formula  system  functional  remark  result
NO-covered Mo(111)  1.2 nm² surface supercell  optB88-vdW//rev-vdW-DF2  -  E<sub>ads</sub> per adsorbate at 0.8 nm⁻² (average, negative = bound) -3.49 eV; E<sub>ads</sub> per adsorbate at 3.3 nm⁻² (average, negative = bound) -3.64 eV; E<sub>ads</sub> per adsorbate at 7.5 nm⁻² (average, negative = bound) -3.33 eV; E<sub>ads</sub> per adsorbate at 9.2 nm⁻² (average, negative = bound) -3.12 eV
an adlayer of N(CH3)3 on Ru(0001)  1.02 nm² cell  RPBE//rev-vdW-DF2  -  E<sub>ads</sub> per adsorbate at 1.0 nm⁻² (average, negative = bound) -0.08 eV; E<sub>ads</sub> per adsorbate at 2.0 nm⁻² (average, negative = bound) 0.14 eV; E<sub>ads</sub> per adsorbate at 2.9 nm⁻² (average, negative = bound) 0.34 eV
C<sub>2</sub>H<sub>4</sub>-covered Rh(111)  1.01 nm² surface supercell  optB88-vdW//rev-vdW-DF2  -  E<sub>ads</sub> per adsorbate at 1.0 nm⁻² (average, negative = bound) -1.23 eV; E<sub>ads</sub> per adsorbate at 2.0 nm⁻² (average, negative = bound) -1.21 eV; E<sub>ads</sub> per adsorbate at 3.0 nm⁻² (average, negative = bound) -1.18 eV; E<sub>ads</sub> per adsorbate at 4.0 nm⁻² (average, negative = bound) -1.17 eV; E<sub>ads</sub> per adsorbate at 5.0 nm⁻² (average, negative = bound) -1.11 eV; E<sub>ads</sub> per adsorbate at 6.0 nm⁻² (average, negative = bound) -0.95 eV
CO on CoSi<sub>2</sub>(110) with mixed Co/Si termination  1.21 nm² surface supercell  rev-vdW-DF2  not checked against measurements; a forced packing, past saturation  E<sub>ads</sub> per adsorbate at 11.5 nm⁻² (average, negative = bound) -1.08 eV